Relaxed structures from a DFT study of SiH2Cl2 adsorbed on Co/Si-terminated CoSi(100) precovered with 2.6 acac per nm²

They can include metastable forms and reference structures, such as a clean host or a free molecule. Learned potentials proposed many of the starting structures, and made any amorphous part.

A slab (C20Cl2Co64H30O8Si65), relaxed in rev-vdW-DF2 with the first 64 atoms held:
189
Lattice="12.4992 0 0 0 12.4992 0 0 0 27.5" pbc="T T F"
Co 0 2.219 6
Co 6.25 2.219 6
Co 3.125 5.344 6
Co 9.374 5.344 6
Co 0 8.469 6
Co 6.25 8.469 6
Co 3.125 11.594 6
Co 9.374 11.594 6
Si 0.983 0 6.055
Si 7.232 0 6.055
Si 4.107 3.125 6.055
Si 10.357 3.125 6.055
Si 0.983 6.25 6.055
Si 7.232 6.25 6.055
Si 4.107 9.374 6.055
Si 10.357 9.374 6.055
Si 4.687 0.58 6.874
Si 10.937 0.58 6.874
Co 2.468 1.562 6.929
Co 8.718 1.562 6.929
Si 1.562 3.704 6.874
Si 7.812 3.704 6.874
Co 5.593 4.687 6.929
Co 11.842 4.687 6.929
Si 4.687 6.829 6.874
Si 10.937 6.829 6.874
Co 2.468 7.812 6.929
Co 8.718 7.812 6.929
Si 1.562 9.954 6.874
Si 7.812 9.954 6.874
Co 5.593 10.937 6.929
Co 11.842 10.937 6.929
Co 4.687 2.468 8.21
Co 10.937 2.468 8.21
Co 1.562 5.593 8.21
Co 7.812 5.593 8.21
Co 4.687 8.718 8.21
Co 10.937 8.718 8.21
Co 1.562 11.842 8.21
Co 7.812 11.842 8.21
Si 0.58 1.562 8.264
Si 6.829 1.562 8.264
Si 3.704 4.687 8.264
Si 9.954 4.687 8.264
Si 0.58 7.812 8.264
Si 6.829 7.812 8.264
Si 3.704 10.937 8.264
Si 9.954 10.937 8.264
Co 5.344 0 9.138
Co 11.594 0 9.138
Si 3.125 0.983 9.084
Si 9.374 0.983 9.084
Co 2.219 3.125 9.138
Co 8.469 3.125 9.138
Si 0 4.107 9.084
Si 6.25 4.107 9.084
Co 5.344 6.25 9.138
Co 11.594 6.25 9.138
Si 3.125 7.232 9.084
Si 9.374 7.232 9.084
Co 2.219 9.374 9.138
Co 8.469 9.374 9.138
Si 0 10.357 9.084
Si 6.25 10.357 9.084
Co 0.023 2.229 10.41
Co 6.269 2.209 10.411
Co 3.142 5.365 10.431
Co 9.398 5.363 10.416
Co 0.013 8.463 10.427
Co 6.268 8.474 10.421
Co 3.142 11.602 10.413
Co 9.386 11.592 10.419
Si 4.112 3.131 10.46
Si 10.364 3.13 10.474
Si 7.233 6.243 10.494
Si 0.994 6.256 10.506
Si 4.105 9.376 10.5
Si 10.352 9.358 10.51
Si 0.983 12.49 10.476
Si 7.235 12.487 10.495
Si 4.713 0.558 11.309
Si 10.949 0.555 11.275
Co 2.462 1.563 11.303
Co 8.716 1.565 11.336
Si 1.588 3.694 11.325
Si 7.811 3.671 11.307
Co 5.604 4.633 11.31
Co 11.87 4.655 11.33
Si 4.706 6.803 11.301
Si 10.977 6.814 11.314
Si 1.566 9.928 11.313
Si 7.817 9.934 11.325
Co 5.589 10.928 11.347
Co 11.845 10.889 11.312
Co 2.478 7.797 11.404
Co 8.731 7.788 11.382
Co 4.729 2.483 12.53
Co 10.992 2.457 12.55
Co 7.839 5.517 12.555
Co 1.613 5.584 12.606
Co 4.73 8.716 12.59
Co 10.97 8.71 12.635
Co 1.58 11.829 12.565
Co 7.822 11.815 12.597
Si 0.6 1.54 12.814
Si 6.851 1.536 12.813
Si 9.967 4.632 12.765
Si 3.727 4.68 12.845
Si 6.839 7.822 12.772
Si 3.727 10.89 12.845
Si 0.587 7.771 12.871
Si 9.97 10.888 12.853
Si 3.198 0.893 13.371
Si 9.479 0.882 13.415
Co 11.589 6.113 13.444
Co 5.417 6.162 13.364
Co 11.58 12.445 13.354
Co 2.265 2.988 13.503
Si 9.477 7.068 13.526
Co 2.184 9.325 13.514
Co 8.474 9.318 13.539
Co 5.32 12.453 13.506
Co 8.558 3.002 13.599
Si 0.117 4.032 13.556
Si 6.307 3.992 13.634
Si 3.349 7.162 13.634
Si 0.053 10.295 13.558
Si 6.28 10.286 13.631
H 9.247 3.784 14.702
O 8.802 6.591 15.135
O 5.792 3.256 15.173
H 6.065 6.813 15.253
O 3.132 7.438 15.325
C 2.072 8.367 15.32
O 6.441 10.043 15.348
O 5.373 0.243 15.429
O 2.118 3.035 15.429
O 11.354 5.919 15.361
C 7.837 10.077 15.449
O 0.121 10.588 15.382
C 12.364 3.788 15.487
C 2.385 9.776 15.544
H 11.655 2.928 15.608
C 8.034 7.569 15.58
C 8.578 8.879 15.555
H 7.966 12.209 15.573
H 1.785 0.274 15.769
Si 8.392 2.507 15.761
H 0.853 6.714 15.766
H 9.646 8.962 15.785
C 1.361 10.713 15.825
H 4.054 5.13 15.93
H 12.453 8.247 15.928
H 3.402 10.038 15.854
H 9.488 11.352 15.983
C 1.122 3.304 16.134
C 11.666 4.965 16.101
C 6.715 7.184 16.104
C 0.922 7.757 16.074
C 8.392 11.321 16.054
C 5.01 3.232 16.229
H 7.402 1.527 16.256
C 1.633 11.987 16.54
C 5.117 0.702 16.57
H 6.179 8.001 16.597
Cl 10.137 1.586 16.699
C 4.486 4.532 16.747
H 6.857 6.31 16.755
C 4.772 2.051 16.907
H 1.183 7.784 17.149
H 8.113 11.354 17.123
H 0.749 12.283 17.124
Cl 8.093 4.036 17.224
H 5.312 5.116 17.177
H 2.527 11.938 17.171
H 5.122 11.189 17.351
H 3.73 4.38 17.526
C 1.21 3.024 17.606
C 11.323 5.082 17.554
H 10.518 5.818 17.67
C 5.193 12.219 17.724
H 2.061 2.36 17.798
H 4.32 2.173 17.893
H 0.278 2.568 17.969
H 11.015 4.12 17.983
H 12.207 5.446 18.107
H 1.359 3.957 18.172
H 6.171 12.335 18.221
H 4.424 12.417 18.485

A slab (C20Cl2Co64H30O8Si65), relaxed in rev-vdW-DF2 with the first 64 atoms held:
189
Lattice="12.4992 0 0 0 12.4992 0 0 0 27.5" pbc="T T F"
Co 0 2.219 6
Co 6.25 2.219 6
Co 3.125 5.344 6
Co 9.374 5.344 6
Co 0 8.469 6
Co 6.25 8.469 6
Co 3.125 11.594 6
Co 9.374 11.594 6
Si 0.983 0 6.055
Si 7.232 0 6.055
Si 4.107 3.125 6.055
Si 10.357 3.125 6.055
Si 0.983 6.25 6.055
Si 7.232 6.25 6.055
Si 4.107 9.374 6.055
Si 10.357 9.374 6.055
Si 4.687 0.58 6.874
Si 10.937 0.58 6.874
Co 2.468 1.562 6.929
Co 8.718 1.562 6.929
Si 1.562 3.704 6.874
Si 7.812 3.704 6.874
Co 5.593 4.687 6.929
Co 11.842 4.687 6.929
Si 4.687 6.829 6.874
Si 10.937 6.829 6.874
Co 2.468 7.812 6.929
Co 8.718 7.812 6.929
Si 1.562 9.954 6.874
Si 7.812 9.954 6.874
Co 5.593 10.937 6.929
Co 11.842 10.937 6.929
Co 4.687 2.468 8.21
Co 10.937 2.468 8.21
Co 1.562 5.593 8.21
Co 7.812 5.593 8.21
Co 4.687 8.718 8.21
Co 10.937 8.718 8.21
Co 1.562 11.842 8.21
Co 7.812 11.842 8.21
Si 0.58 1.562 8.264
Si 6.829 1.562 8.264
Si 3.704 4.687 8.264
Si 9.954 4.687 8.264
Si 0.58 7.812 8.264
Si 6.829 7.812 8.264
Si 3.704 10.937 8.264
Si 9.954 10.937 8.264
Co 5.344 0 9.138
Co 11.594 0 9.138
Si 3.125 0.983 9.084
Si 9.374 0.983 9.084
Co 2.219 3.125 9.138
Co 8.469 3.125 9.138
Si 0 4.107 9.084
Si 6.25 4.107 9.084
Co 5.344 6.25 9.138
Co 11.594 6.25 9.138
Si 3.125 7.232 9.084
Si 9.374 7.232 9.084
Co 2.219 9.374 9.138
Co 8.469 9.374 9.138
Si 0 10.357 9.084
Si 6.25 10.357 9.084
Co 0.004 2.219 10.412
Co 6.27 2.22 10.419
Co 3.141 5.36 10.42
Co 9.387 5.356 10.417
Co 0.013 8.46 10.422
Co 6.244 8.457 10.432
Co 3.142 11.604 10.403
Co 9.398 11.615 10.42
Si 0.987 0.01 10.46
Si 7.241 0.004 10.484
Si 4.105 3.126 10.494
Si 10.348 3.124 10.508
Si 0.978 6.25 10.499
Si 7.234 6.247 10.499
Si 4.101 9.334 10.542
Si 10.356 9.358 10.5
Si 4.71 0.578 11.262
Si 10.951 0.568 11.3
Si 1.567 3.671 11.312
Si 7.826 3.693 11.322
Co 5.6 4.647 11.297
Co 11.839 4.645 11.31
Si 4.698 6.826 11.302
Si 10.935 6.812 11.299
Co 8.733 7.79 11.348
Si 1.571 9.936 11.292
Si 7.845 9.929 11.308
Co 11.847 10.897 11.29
Co 2.492 1.546 11.354
Co 8.738 1.56 11.388
Co 2.49 7.783 11.391
Co 5.608 10.849 11.35
Co 1.594 11.868 12.516
Co 7.865 11.856 12.546
Co 4.727 2.494 12.609
Co 10.972 2.473 12.626
Co 1.576 5.533 12.562
Co 7.85 5.578 12.583
Co 10.986 8.717 12.623
Si 0.585 1.561 12.749
Si 3.687 11.005 12.71
Si 6.851 1.578 12.796
Si 6.886 7.78 12.843
Co 4.71 8.677 12.824
Si 9.986 10.939 12.837
Si 3.711 4.614 12.878
Si 9.968 4.664 12.897
Si 0.62 7.813 12.864
Co 5.352 6.17 13.335
Co 11.621 6.197 13.34
Co 5.394 12.462 13.275
Si 0.11 10.318 13.425
Co 11.657 12.424 13.379
Co 2.168 2.989 13.52
Co 8.405 3.059 13.55
Si 3.187 6.986 13.53
Co 8.519 9.293 13.455
Co 2.241 9.381 13.475
Si 6.411 10.326 13.5
Si 3.324 0.881 13.574
Si 9.565 0.878 13.624
Si 0.062 4.06 13.581
Si 6.298 4.065 13.553
Si 9.482 7.143 13.634
C 4.805 9.136 14.934
O 5.635 10.304 15.024
O 2.837 0.852 15.235
C 1.834 1.84 15.208
C 8.105 1.948 15.247
O 2.726 7.156 15.187
C 3.39 9.478 15.222
H 0.298 0.314 15.295
O 9.171 1.031 15.296
O 8.476 9.804 15.325
H 6.713 0.306 15.383
O 6.209 4.23 15.399
O 9.156 6.964 15.367
C 2.368 8.506 15.362
O 0.13 4.238 15.47
C 2.268 3.194 15.552
C 8.413 3.343 15.603
H 6.523 8.005 15.605
H 3.212 10.476 15.638
H 4.981 7.09 15.75
C 0.56 1.267 15.803
C 6.875 1.294 15.845
H 5.96 1.89 15.761
H 12.197 1.939 15.767
C 5.451 8.081 15.835
H 3.272 3.287 15.977
C 1.293 4.113 16.032
C 7.345 4.183 16.036
H 0.315 8.183 15.962
H 9.392 3.514 16.064
H 11.61 6.146 16.128
C 1.221 8.694 16.317
C 9.923 7.394 16.372
H 0.994 9.762 16.444
C 9.015 9.731 16.459
H 4.775 12.108 16.561
H 2.084 5.891 16.814
H 0.775 1.008 16.856
H 7.09 1.118 16.916
H 7.434 6.103 16.942
C 10.87 6.382 16.912
H 5.353 8.419 16.886
C 9.844 8.651 16.909
H 9.082 11.817 16.919
H 10.359 5.431 17.125
C 1.602 4.973 17.205
C 7.418 5.045 17.249
H 1.491 8.276 17.305
C 8.748 10.88 17.394
H 7.66 10.966 17.541
H 2.515 11.83 17.631
H 0.69 5.261 17.74
H 6.503 4.893 17.843
H 11.392 6.738 17.809
H 10.418 8.829 17.82
Si 3.929 12.252 17.756
H 2.307 4.476 17.884
H 8.298 4.828 17.864
Cl 3.97 1.71 18.438
H 9.235 10.752 18.369
Cl 4.774 11.054 19.226

A slab (C20Cl2Co64H30O8Si65), relaxed in rev-vdW-DF2 with the first 64 atoms held:
189
Lattice="12.4992 0 0 0 12.4992 0 0 0 27.5" pbc="T T F"
Co 0 2.219 6
Co 6.25 2.219 6
Co 3.125 5.344 6
Co 9.374 5.344 6
Co 0 8.469 6
Co 6.25 8.469 6
Co 3.125 11.594 6
Co 9.374 11.594 6
Si 0.983 0 6.055
Si 7.232 0 6.055
Si 4.107 3.125 6.055
Si 10.357 3.125 6.055
Si 0.983 6.25 6.055
Si 7.232 6.25 6.055
Si 4.107 9.374 6.055
Si 10.357 9.374 6.055
Si 4.687 0.58 6.874
Si 10.937 0.58 6.874
Co 2.468 1.562 6.929
Co 8.718 1.562 6.929
Si 1.562 3.704 6.874
Si 7.812 3.704 6.874
Co 5.593 4.687 6.929
Co 11.842 4.687 6.929
Si 4.687 6.829 6.874
Si 10.937 6.829 6.874
Co 2.468 7.812 6.929
Co 8.718 7.812 6.929
Si 1.562 9.954 6.874
Si 7.812 9.954 6.874
Co 5.593 10.937 6.929
Co 11.842 10.937 6.929
Co 4.687 2.468 8.21
Co 10.937 2.468 8.21
Co 1.562 5.593 8.21
Co 7.812 5.593 8.21
Co 4.687 8.718 8.21
Co 10.937 8.718 8.21
Co 1.562 11.842 8.21
Co 7.812 11.842 8.21
Si 0.58 1.562 8.264
Si 6.829 1.562 8.264
Si 3.704 4.687 8.264
Si 9.954 4.687 8.264
Si 0.58 7.812 8.264
Si 6.829 7.812 8.264
Si 3.704 10.937 8.264
Si 9.954 10.937 8.264
Co 5.344 0 9.138
Co 11.594 0 9.138
Si 3.125 0.983 9.084
Si 9.374 0.983 9.084
Co 2.219 3.125 9.138
Co 8.469 3.125 9.138
Si 0 4.107 9.084
Si 6.25 4.107 9.084
Co 5.344 6.25 9.138
Co 11.594 6.25 9.138
Si 3.125 7.232 9.084
Si 9.374 7.232 9.084
Co 2.219 9.374 9.138
Co 8.469 9.374 9.138
Si 0 10.357 9.084
Si 6.25 10.357 9.084
Co 6.286 2.216 10.43
Co 12.491 2.229 10.428
Co 9.38 5.342 10.431
Co 3.134 5.352 10.41
Co 0.015 8.469 10.418
Co 6.256 8.466 10.411
Co 3.156 11.601 10.419
Co 9.389 11.6 10.427
Si 0.998 0.011 10.465
Si 4.124 3.114 10.473
Si 10.351 3.103 10.54
Si 7.217 6.238 10.493
Si 0.983 6.255 10.484
Si 4.112 9.363 10.488
Si 10.354 9.384 10.466
Si 7.232 12.479 10.501
Si 4.723 0.549 11.319
Si 10.958 0.569 11.3
Co 2.493 1.55 11.313
Si 1.568 3.698 11.301
Si 7.837 3.664 11.324
Si 4.7 6.796 11.319
Si 10.958 6.827 11.28
Co 2.464 7.827 11.331
Co 8.68 7.816 11.325
Si 7.809 9.904 11.308
Si 1.578 9.954 11.305
Co 11.857 10.923 11.283
Co 8.747 1.505 11.375
Co 5.603 4.649 11.361
Co 11.84 4.653 11.405
Co 5.608 10.888 11.361
Co 4.74 2.445 12.561
Co 1.586 5.631 12.584
Co 7.78 5.569 12.608
Co 4.71 8.665 12.58
Co 10.972 8.759 12.557
Co 7.815 11.714 12.591
Co 1.62 11.876 12.555
Si 3.702 4.667 12.713
Si 6.855 1.524 12.841
Si 0.643 1.553 12.764
Co 10.974 2.368 12.783
Si 9.934 4.668 12.769
Si 0.604 7.822 12.819
Si 3.723 10.947 12.761
Si 9.978 10.879 12.832
Si 6.799 7.753 12.91
Si 9.4 7.076 13.321
Co 2.276 3.063 13.411
Co 11.537 6.268 13.424
Si 0.087 10.326 13.42
Co 11.627 12.401 13.396
Si 9.402 0.695 13.497
Co 8.561 3.001 13.475
Si 3.111 7.181 13.538
Co 2.212 9.371 13.507
Co 5.379 12.382 13.476
Si 3.22 0.932 13.569
Si 6.417 3.928 13.619
Si 0.152 4.133 13.582
Co 5.272 6.123 13.594
Co 8.581 9.192 13.628
Si 6.289 10.198 13.676
C 11.144 2.619 14.87
H 8.178 9.784 14.949
O 12.015 3.723 15.109
O 9.021 0.735 15.178
H 3.812 4.739 15.194
O 2.91 9.818 15.249
H 11.328 0.403 15.272
C 9.763 3.011 15.256
O 6.122 3.983 15.314
O 5.625 9.785 15.27
O 5.37 0.191 15.383
O 2.308 3.124 15.354
C 4.442 5.63 15.386
O 2.652 7.094 15.429
H 0.318 1.405 15.485
C 8.763 2.059 15.501
C 5.814 5.342 15.476
Si 9.638 8.708 15.509
C 3.09 0.886 15.56
C 11.729 1.4 15.599
H 9.673 3.991 15.738
Cl 11.267 7.093 15.69
H 2.478 0.001 15.84
H 7.823 5.989 15.856
C 4.462 0.625 16.12
C 2.462 2.139 16.109
C 3.593 6.565 16.094
H 6.811 1.811 16.346
C 6.815 6.124 16.273
H 6.58 7.198 16.269
C 2.992 9.916 16.5
C 5.497 10.133 16.527
Cl 10.664 10.28 16.498
C 7.796 2.18 16.632
H 11.486 1.432 16.681
H 8.885 8.141 16.67
H 7.301 11.267 16.74
H 7.708 3.212 16.985
H 1.148 8.955 17.005
C 4.254 10.128 17.15
H 1.078 10.708 17.063
H 6.832 5.761 17.319
H 7.422 9.593 17.3
C 1.722 9.845 17.308
C 6.754 10.469 17.271
H 8.186 1.543 17.449
C 1.963 2.286 17.521
H 1.054 2.904 17.503
C 4.782 0.913 17.557
C 3.684 6.776 17.565
H 4.872 2.005 17.69
H 5.737 0.456 17.836
H 4.523 7.461 17.777
H 1.752 1.315 17.991
H 2.762 7.219 17.957
H 2.708 2.811 18.141
H 3.905 5.823 18.069
H 3.983 0.557 18.22
H 4.239 10.315 18.225
H 6.549 10.784 18.303
H 1.9 9.829 18.392

A slab (C20Cl2Co64H30O8Si65), relaxed in rev-vdW-DF2 with the first 64 atoms held:
189
Lattice="12.4992 0 0 0 12.4992 0 0 0 27.5" pbc="T T F"
Co 0 2.219 6
Co 6.25 2.219 6
Co 3.125 5.344 6
Co 9.374 5.344 6
Co 0 8.469 6
Co 6.25 8.469 6
Co 3.125 11.594 6
Co 9.374 11.594 6
Si 0.983 0 6.055
Si 7.232 0 6.055
Si 4.107 3.125 6.055
Si 10.357 3.125 6.055
Si 0.983 6.25 6.055
Si 7.232 6.25 6.055
Si 4.107 9.374 6.055
Si 10.357 9.374 6.055
Si 4.687 0.58 6.874
Si 10.937 0.58 6.874
Co 2.468 1.562 6.929
Co 8.718 1.562 6.929
Si 1.562 3.704 6.874
Si 7.812 3.704 6.874
Co 5.593 4.687 6.929
Co 11.842 4.687 6.929
Si 4.687 6.829 6.874
Si 10.937 6.829 6.874
Co 2.468 7.812 6.929
Co 8.718 7.812 6.929
Si 1.562 9.954 6.874
Si 7.812 9.954 6.874
Co 5.593 10.937 6.929
Co 11.842 10.937 6.929
Co 4.687 2.468 8.21
Co 10.937 2.468 8.21
Co 1.562 5.593 8.21
Co 7.812 5.593 8.21
Co 4.687 8.718 8.21
Co 10.937 8.718 8.21
Co 1.562 11.842 8.21
Co 7.812 11.842 8.21
Si 0.58 1.562 8.264
Si 6.829 1.562 8.264
Si 3.704 4.687 8.264
Si 9.954 4.687 8.264
Si 0.58 7.812 8.264
Si 6.829 7.812 8.264
Si 3.704 10.937 8.264
Si 9.954 10.937 8.264
Co 5.344 0 9.138
Co 11.594 0 9.138
Si 3.125 0.983 9.084
Si 9.374 0.983 9.084
Co 2.219 3.125 9.138
Co 8.469 3.125 9.138
Si 0 4.107 9.084
Si 6.25 4.107 9.084
Co 5.344 6.25 9.138
Co 11.594 6.25 9.138
Si 3.125 7.232 9.084
Si 9.374 7.232 9.084
Co 2.219 9.374 9.138
Co 8.469 9.374 9.138
Si 0 10.357 9.084
Si 6.25 10.357 9.084
Co 0.003 2.22 10.413
Co 6.271 2.221 10.419
Co 3.141 5.362 10.421
Co 9.387 5.355 10.417
Co 0.013 8.46 10.422
Co 6.243 8.456 10.432
Co 3.143 11.605 10.402
Co 9.399 11.615 10.418
Si 0.987 0.012 10.458
Si 7.241 0.004 10.483
Si 4.106 3.128 10.493
Si 10.347 3.123 10.511
Si 7.234 6.245 10.499
Si 0.978 6.251 10.501
Si 4.1 9.334 10.542
Si 10.356 9.358 10.5
Si 4.711 0.58 11.26
Si 10.95 0.567 11.303
Si 1.567 3.674 11.311
Si 7.826 3.691 11.325
Co 5.6 4.648 11.297
Co 11.839 4.643 11.312
Si 4.697 6.827 11.304
Si 10.936 6.811 11.299
Co 8.734 7.787 11.346
Si 1.569 9.938 11.291
Si 7.845 9.927 11.305
Co 5.607 10.85 11.347
Co 11.844 10.899 11.291
Co 2.493 1.548 11.354
Co 8.738 1.558 11.39
Co 2.489 7.786 11.394
Co 7.866 11.849 12.543
Co 1.593 11.869 12.511
Co 4.729 2.497 12.605
Co 10.968 2.469 12.631
Co 1.575 5.537 12.564
Co 7.85 5.574 12.584
Co 10.987 8.716 12.622
Si 0.585 1.565 12.748
Si 3.687 11.007 12.709
Si 6.851 1.578 12.795
Si 6.883 7.778 12.837
Co 4.709 8.681 12.827
Si 9.988 10.937 12.844
Si 3.712 4.619 12.88
Si 9.967 4.659 12.899
Si 0.62 7.815 12.865
Co 5.35 6.172 13.337
Co 11.622 6.196 13.339
Co 5.396 12.462 13.271
Co 8.52 9.285 13.447
Si 0.109 10.322 13.426
Co 11.656 12.426 13.385
Co 2.17 2.998 13.517
Si 3.185 6.994 13.537
Co 2.24 9.39 13.477
Si 6.407 10.328 13.498
Si 3.329 0.884 13.564
Si 9.559 0.87 13.633
Co 8.405 3.049 13.556
Si 0.061 4.059 13.585
Si 6.298 4.066 13.556
Si 9.486 7.137 13.628
C 4.8 9.151 14.934
O 5.636 10.316 15.025
O 2.844 0.849 15.212
C 1.842 1.833 15.188
C 8.068 1.921 15.247
O 2.717 7.176 15.191
C 3.39 9.502 15.232
H 0.305 0.309 15.259
O 9.117 0.984 15.298
O 8.424 9.746 15.311
H 6.63 0.306 15.383
O 6.217 4.236 15.403
O 9.159 6.947 15.358
C 2.366 8.53 15.364
O 0.117 4.222 15.462
C 2.262 3.186 15.564
C 8.404 3.305 15.618
H 6.509 7.992 15.588
H 3.228 10.496 15.669
C 0.576 1.252 15.782
C 6.82 1.291 15.842
H 5.918 1.906 15.756
H 12.213 1.926 15.785
H 4.954 7.109 15.759
C 5.442 8.091 15.832
H 3.264 3.279 15.997
C 1.283 4.103 16.029
C 7.357 4.175 16.036
H 0.303 8.238 15.956
H 9.384 3.452 16.085
H 11.646 6.266 16.122
C 1.218 8.73 16.316
C 9.874 7.382 16.396
H 1.015 9.803 16.445
C 8.824 9.649 16.497
H 0.829 0.971 16.82
H 1.904 5.96 16.797
H 7.03 1.11 16.912
H 7.402 6.109 16.926
C 10.885 6.418 16.909
H 5.363 8.435 16.883
C 9.674 8.602 16.987
H 10.443 5.424 17.078
H 11.497 11.397 17.114
H 8.768 11.708 17.078
C 1.569 4.984 17.194
C 7.451 5.053 17.236
H 1.476 8.306 17.305
H 7.269 10.819 17.348
C 8.365 10.742 17.427
H 2.368 4.572 17.821
H 8.366 4.877 17.812
H 0.661 5.144 17.79
H 11.377 6.775 17.823
H 6.574 4.864 17.876
H 10.171 8.774 17.943
H 8.645 10.561 18.473
Si 11.62 11.762 18.546
Cl 10.84 1.147 18.826
Cl 1.111 11.736 19.075
H 10.913 10.83 19.456

A slab (C20Cl2Co64H30O8Si65), relaxed in rev-vdW-DF2 with the first 64 atoms held:
189
Lattice="12.4992 0 0 0 12.4992 0 0 0 25" pbc="T T F"
Co 0 2.219 6
Co 6.25 2.219 6
Co 3.125 5.344 6
Co 9.374 5.344 6
Co 0 8.469 6
Co 6.25 8.469 6
Co 3.125 11.594 6
Co 9.374 11.594 6
Si 0.983 0 6.055
Si 7.232 0 6.055
Si 4.107 3.125 6.055
Si 10.357 3.125 6.055
Si 0.983 6.25 6.055
Si 7.232 6.25 6.055
Si 4.107 9.374 6.055
Si 10.357 9.374 6.055
Si 4.687 0.58 6.874
Si 10.937 0.58 6.874
Co 2.468 1.562 6.929
Co 8.718 1.562 6.929
Si 1.562 3.704 6.874
Si 7.812 3.704 6.874
Co 5.593 4.687 6.929
Co 11.842 4.687 6.929
Si 4.687 6.829 6.874
Si 10.937 6.829 6.874
Co 2.468 7.812 6.929
Co 8.718 7.812 6.929
Si 1.562 9.954 6.874
Si 7.812 9.954 6.874
Co 5.593 10.937 6.929
Co 11.842 10.937 6.929
Co 4.687 2.468 8.21
Co 10.937 2.468 8.21
Co 1.562 5.593 8.21
Co 7.812 5.593 8.21
Co 4.687 8.718 8.21
Co 10.937 8.718 8.21
Co 1.562 11.842 8.21
Co 7.812 11.842 8.21
Si 0.58 1.562 8.264
Si 6.829 1.562 8.264
Si 3.704 4.687 8.264
Si 9.954 4.687 8.264
Si 0.58 7.812 8.264
Si 6.829 7.812 8.264
Si 3.704 10.937 8.264
Si 9.954 10.937 8.264
Co 5.344 0 9.139
Co 11.594 0 9.139
Si 3.125 0.983 9.084
Si 9.374 0.983 9.084
Co 2.219 3.125 9.139
Co 8.469 3.125 9.139
Si 0 4.107 9.084
Si 6.25 4.107 9.084
Co 5.344 6.25 9.139
Co 11.594 6.25 9.139
Si 3.125 7.232 9.084
Si 9.374 7.232 9.084
Co 2.219 9.374 9.139
Co 8.469 9.374 9.139
Si 0 10.357 9.084
Si 6.25 10.357 9.084
Co 0.008 2.211 10.418
Co 6.27 2.217 10.411
Co 3.144 5.363 10.414
Co 9.393 5.356 10.415
Co 0.012 8.471 10.427
Co 6.245 8.461 10.434
Co 3.131 11.602 10.413
Co 9.401 11.61 10.425
Si 0.985 0.011 10.476
Si 4.104 3.127 10.481
Si 10.357 3.121 10.499
Si 0.978 6.252 10.489
Si 7.238 6.251 10.493
Si 4.098 9.338 10.545
Si 10.357 9.361 10.506
Si 7.24 12.493 10.485
Si 4.703 0.574 11.256
Si 10.967 0.565 11.315
Si 1.565 3.659 11.309
Si 7.821 3.696 11.308
Co 11.845 4.637 11.309
Co 5.603 4.652 11.282
Si 4.699 6.83 11.296
Si 10.941 6.81 11.301
Si 1.572 9.948 11.303
Si 7.848 9.921 11.324
Co 11.843 10.912 11.326
Co 2.484 1.542 11.361
Co 8.733 1.567 11.357
Co 2.484 7.785 11.385
Co 8.735 7.789 11.356
Co 5.614 10.845 11.355
Co 1.582 5.532 12.538
Co 4.738 2.499 12.576
Co 10.982 2.473 12.623
Co 7.851 5.568 12.57
Co 10.982 8.704 12.636
Co 1.587 11.888 12.562
Co 7.87 11.855 12.562
Si 3.684 11.012 12.726
Si 0.582 1.535 12.841
Si 6.847 1.585 12.78
Si 3.723 4.626 12.84
Si 6.883 7.777 12.836
Co 4.703 8.669 12.815
Si 9.966 10.899 12.838
Si 9.972 4.658 12.874
Si 0.618 7.809 12.862
Co 5.355 6.168 13.329
Co 11.638 6.175 13.336
Co 5.409 12.463 13.256
Si 0.117 10.306 13.448
Si 9.51 0.907 13.502
Co 2.216 3.004 13.498
Co 8.4 3.061 13.545
Si 6.292 4.065 13.54
Si 3.183 6.982 13.517
Co 8.51 9.266 13.505
Co 2.239 9.375 13.471
Si 6.398 10.326 13.517
Co 11.597 12.382 13.482
Si 3.361 0.908 13.578
Si 0.108 4.049 13.585
Si 9.49 7.111 13.635
C 4.767 9.103 14.923
O 5.593 10.27 15.026
O 2.702 7.118 15.165
C 3.358 9.445 15.242
O 3.152 1.027 15.279
O 9.281 1.13 15.256
C 2.113 1.97 15.284
C 8.138 2.004 15.257
O 9.178 6.779 15.328
H 11.178 12.401 15.261
H 6.826 0.293 15.431
O 6.194 4.229 15.399
C 2.345 8.464 15.367
O 8.292 9.543 15.432
C 2.468 3.377 15.484
O 0.262 4.279 15.472
H 0.75 0.365 15.615
C 8.423 3.403 15.582
H 6.471 7.926 15.562
H 4.919 7.039 15.693
H 3.197 10.428 15.701
H 6.016 1.843 15.786
H 3.488 3.578 15.829
C 5.404 8.02 15.8
C 6.959 1.291 15.882
H 0.28 8.146 15.934
C 0.941 1.371 16.006
H 0.027 1.971 15.952
H 9.401 3.613 16.022
C 1.444 4.233 15.993
C 7.333 4.217 16.026
H 11.663 6.163 16.112
C 1.187 8.648 16.302
C 9.846 7.191 16.416
H 0.959 9.712 16.44
Si 10.302 0.059 16.544
C 8.539 9.287 16.634
H 9.094 11.755 16.732
C 10.897 6.258 16.9
H 5.309 8.327 16.861
H 7.175 1.146 16.957
H 10.505 5.24 17.045
H 7.306 6.131 16.958
H 1.23 1.254 17.066
C 9.525 8.335 17.078
C 1.691 5.038 17.223
C 7.4 5.071 17.243
H 1.135 5.979 17.211
H 2.762 5.239 17.345
H 1.44 8.226 17.293
H 7.04 10.706 17.262
C 7.735 9.982 17.705
Cl 11.634 11.301 17.702
Cl 10.394 1.729 17.82
H 8.329 4.922 17.806
H 11.367 6.611 17.828
H 6.539 4.831 17.887
H 1.351 4.442 18.09
H 9.974 8.505 18.058
H 7.156 9.223 18.26
H 8.399 10.472 18.435
